Computed values

PBEsol run on monoclinic SnSi2O6 (space group C2) (remark: doubtful: it includes the strain energy of another functional's geometry) finished: enthalpy of mixing ΔH_mix from the P3221 end members SiO2 and SnO2 = 4.095 meV/atom